Calculated properties

diffusion of the pair of substitutional S and a vacancy on Ni sites along the coincidence interface of NiAl(110) with Si-terminated 3C-SiC(111), commensurate 10:14 interface supercell, rotated 10.9°, SiC strained 1.4%/-0.6% by RPBE (remark: the same calculation in r2SCAN missed its lab check; an idealized interface) => E_seg relative to the same defect in bulk NiAl (negative = bound) -2.32 eV
diffusion of the pair of substitutional Cl and a vacancy on Ni sites along the coincidence interface of NiAl(110) with O-terminated α-quartz SiO2(0001), commensurate 15:8 interface supercell, rotated 30°, SiO₂ strained 2.9%/0.8% by DFT (PBEsol) (remark: the same calculation in r2SCAN missed its lab check; an idealized interface) => E_seg relative to the same defect in bulk NiAl (negative = bound) -5.26 eV
diffusion of the pair of substitutional S and a vacancy on Ni sites along the coincidence interface of NiAl(110) with Ta-terminated WC-type TaN(0001), matched at 13:20 surface cells, rotated by 16.1°, TaN strained by 1.5% and -0.6% by RPBE (remark: the same calculation in r2SCAN missed its lab check; an idealized interface) => E_seg relative to the same defect in bulk NiAl (negative = bound) -2.33 eV